First-principles data

[r2SCAN] Ga2O3 (amorphous), O atom (bonded to 3 Ga; 3.33 Å from the defect) at an O vacancy (charge +2; the missing O was bonded to 3 Ga; nearest metals Ga at 1.6 Å, Ga at 2.5 Å, Ga at 2.7 Å, Ga at 3.2 Å and Ga at 3.3 Å) (remark: such values missed their lab check; a learned potential made the glass): ¹⁷O C_Q = 5.75 MHz, η (EFG) = 0.59
[LAK on r²SCAN geometries] In2O3 (amorphous), O atom (bonded to 4 In; 3.45 Å from the defect) at an O vacancy with one H 3.3 Å away (charge -1; as H on metal; the missing O was bonded to 3 In; the metals nearest to the vacant site are In at 1.4 Å, In at 1.9 Å, In at 2.3 Å, In at 3.1 Å and In at 3.8 Å) (remark: such values missed their lab check; a learned potential made the glass; metals trap two of the electrons, and in HSE06 such forms are almost never as stable as charge +1): ¹⁷O C_Q = 3.41 MHz
[HSE06 on r²SCAN geometries] amorphous In-Ga-Zn-O (In:Ga:Zn = 2:1:1), O atom (bonded to 3 In; 2.81 Å from the defect) at an O vacancy holding one H (charge +1; as H on metal; the missing O was bonded to 3 In and 1 Zn; nearest metals In at 2.0 Å, Zn at 2.0 Å, In at 2.3 Å, In at 2.4 Å and Ga at 3.2 Å) (remark: such values missed their lab check; a learned potential made the glass): ¹⁷O C_Q = 5.38 MHz
[LAK on r²SCAN geometries] low-density amorphous InGaZnO4 (4.75 g/cm³), O atom (bonded to 2 In and 1 Ga; to 1 In, 1 Ga and 2 Zn without the defect; 1.73 Å from the defect) at an O vacancy (charge +2; the missing O was bonded to 3 In and 1 Ga; nearest metals In at 2.0 Å, In at 2.2 Å, Ga at 2.4 Å, In at 2.8 Å and Zn at 3.6 Å) (remark: such values missed their lab check; a learned potential made the glass; includes a lasting rearrangement of the glass): ¹⁷O C_Q = 4.32 MHz
[r2SCAN] amorphous In-Ga oxide (In:Ga = 1:2), O atom (bonded to 3 Ga; 2.96 Å from the defect) at an O vacancy holding one H (charge +1; as H on metal; the missing O was bonded to 1 In and 2 Ga; nearest metals Ga at 1.7 Å, In at 2.2 Å, Ga at 2.4 Å, In at 3.2 Å and Ga at 3.6 Å) (remark: such values missed their lab check; a learned potential made the glass): ¹⁷O C_Q = 5.43 MHz, η (EFG) = 0.60
[LAK on r²SCAN geometries] amorphous In-Ga-Zn-O (In:Ga:Zn = 3:2:1), O atom (bonded to 3 In and 1 Ga at 2.10 to 2.18 Å), defect-free quenched configuration #3 (remark: such values missed their lab check; a learned potential made the glass): ¹⁷O C_Q = 1.70 MHz
[HSE06 on r²SCAN geometries] amorphous In-Ga-Zn oxide (In:Ga:Zn = 2:1:3), O atom (bonded to 3 In and 1 Zn; 3.26 Å from the defect) at an O vacancy holding one H (charge +1; as H on metal; the missing O was bonded to 2 In and 1 Ga; nearest metals In at 2.1 Å, In at 2.3 Å, Ga at 2.7 Å, Zn at 3.0 Å and Ga at 3.2 Å) (remark: such values missed their lab check; a learned potential made the glass; includes a lasting rearrangement of the glass): ¹⁷O C_Q = -3.39 MHz
[HSE06 on r²SCAN geometries] amorphous ternary oxide containing indium and zinc in a mole ratio of 1 to 5, O atom (bonded to 1 In and 3 Zn; 3.98 Å from the defect) at interstitial H (charge -1; as H on metal; nearest metals Zn at 1.6 Å, Zn at 1.8 Å, Zn at 2.2 Å, Zn at 3.3 Å and Zn at 3.3 Å) (remark: such values missed their lab check; a learned potential made the glass; usually not the lowest form at this charge; includes a lasting rearrangement of the glass): ¹⁷O C_Q = -2.01 MHz
[HSE06 on r²SCAN geometries] amorphous ternary oxide containing gallium and zinc in a mole ratio of 5 to 1, O atom (bonded to 2 Ga and 1 Zn; 3.48 Å from the defect) at interstitial H (charge -1; as H on metal; nearest metals Ga at 1.6 Å, Ga at 1.6 Å, Ga at 2.9 Å, Ga at 3.0 Å and Ga at 3.3 Å) (remark: such values missed their lab check; a learned potential made the glass; usually not the lowest form at this charge): ¹⁷O C_Q = 6.29 MHz
[r2SCAN] amorphous In-Ga-Zn oxide (In:Ga:Zn = 1:1:2), O atom (bonded to 1 In, 1 Ga and 1 Zn; to 2 In, 1 Ga and 1 Zn without the defect; 3.69 Å from the defect) at an O vacancy holding two H (charge 0; as two H on metals; the missing O was bonded to 2 In and 2 Zn; nearest metals Zn at 1.8 Å, In at 2.2 Å, In at 2.4 Å, Zn at 2.6 Å and Ga at 3.3 Å) (remark: such values missed their lab check; a learned potential made the glass): ¹⁷O C_Q = 3.63 MHz, η (EFG) = 0.17
[HSE06 on r²SCAN geometries] amorphous ternary oxide containing gallium and zinc in a mole ratio of 1 to 1, O atom (bonded to 1 Ga and 2 Zn; 3.39 Å from the defect) at interstitial H (charge -1; as a hydroxyl; nearest metals Zn at 2.5 Å, Ga at 2.6 Å, Ga at 2.6 Å, Zn at 2.7 Å and Zn at 2.9 Å) (remark: such values missed their lab check; a learned potential made the glass; metals trap two of the electrons): ¹⁷O C_Q = 3.82 MHz
[r2SCAN] amorphous ternary oxide containing indium and gallium in a mole ratio of 1 to 1, O atom (bonded to 1 In and 2 Ga; 2.36 Å from the defect) at an O vacancy (charge +2; the missing O was bonded to 1 In and 2 Ga; nearest metals Ga at 1.9 Å, Ga at 2.1 Å, In at 2.4 Å, In at 3.4 Å and In at 3.6 Å) (remark: such values missed their lab check; a learned potential made the glass): ¹⁷O C_Q = 6.02 MHz, η (EFG) = 0.45